DFT results

[r2SCAN ΔSCF on r2SCAN+rVV10 geometries] pristine monoclinic HfO₂(-111), Cl atom (bonded to Mo, and to Hf of the surface; Cl-Mo 2.60 Å, Cl-surface Hf 2.65 Å) of intact adsorbed MoOCl4, coverage 0.76 per nm² (remark: not checked against measurements): ΔBE(Cl 2p3/2) vs. Cl bonded to Mo in MoOCl₄(g) = -2.03 eV, initial-state contribution to the chlorine 2p3/2 chemical shift from chlorine bonded to molybdenum in MoOCl₄ vapour = -1.13 eV, final-state contribution to the Cl 2p3/2 core-level shift relative to Cl bonded to Mo in gas-phase MoOCl₄ = -0.90 eV